First-principles data

formula, symmetry, case, functional, remark, result, measured
monoclinic Co₂CaO₄, "P2₁/m, #11", -, r2SCAN meta-GGA, -, mean atomic volume 10.7 Å³/atom, -
trigonal AlPaSi₂, "P-3m1, #164", -, r2SCAN meta-GGA, -, net spin moment 0.00 μ_B/atom, -
tetragonal Ru₂SrGe₂(001) slab, "I4/mmm, #139", -, r2SCAN meta-GGA, -, electron work function 1.90 eV, -
"SnSe:Na (N_Na = 10^19.35 cm⁻³, T_growth = 460 °C, anion share = 1)", -, -, VASP (PBEsol with hybrid band edges), "in holes, at the solubility limit", base-10 logarithm of the doping limit per cm³ 19.95, -
trigonal Hg₂Ti₂O(0001) slab, "P-3m1, #164", -, r2SCAN meta-GGA, -, electron work function 4.53 eV, -
tetragonal Fe₂ThSi₂, "I4/mmm, #139", -, r2SCAN meta-GGA, -, formation enthalpy -0.54 eV atom⁻¹, -
orthorhombic Ti₂Ca₃O₇, "Cmc2₁, #36", -, r2SCAN meta-GGA, -, formation enthalpy -3.40 eV atom⁻¹, formation enthalpy = -3999.1 kJ/mol (298 K)
CsC6, R-3m, (0001) surface, r2SCAN+rVV10, -, electron work function 2.20 eV, -
orthorhombic Ir₂RuSrB₂, "Cmmm, #65", spin polarisation off, r2SCAN meta-GGA, -, formation enthalpy -0.47 eV atom⁻¹, -
monoclinic MgSiI₄, "P2/c, #13", -, HSE06 hybrid DFT, -, computed direct band gap 2.93 eV, -
hexagonal Ti₅Si₃ (pentatitanium trisilicide), "P6₃/mcm, #193", (10-11) face, r2SCAN meta-GGA, -, surface energy 2.36 J m⁻², -
WC electrode on a HfO₂/SiO₂ bilayer (2.8 nm/0.4 nm) with an oxygen plane containing 1 nitrogen and a contact plane containing 2 palladium and 1 platinum, -, -, our DFT code (LDA), -, V_th 0.611 V; log10 of the gate leakage J_leak -8.71 A/cm²; sheet carrier concentration in the channel 1.38 10¹²/cm²; effective work function φ_eff 4.81 eV; work of separation 4.65 J m⁻², -
orthorhombic NiLaGe₂(010) slab, "Cmcm, #63", -, "PET-MAD (on structures that it relaxed, not DFT)", -, activation energy for dissociative chemisorption of H₂(g) (ML potential energies and geometries) 0.31 eV, -
"TaC on 2.4 nm HfO2 and 0.4 nm SiO2, oxygen plane with 2 C and 1 N", -, -, DFT (PBEsol), -, work of separation 8.55 J m⁻², -
tetragonal Ce₂N₂Te(001) slab, "I4/mmm, #139", -, r2SCAN meta-GGA, -, surface energy 0.64 J m⁻², -
rhombohedral Ti₂CaBaO₆, "R3m, #160", -, HSE06 hybrid DFT, -, computed direct band gap 3.87 eV, -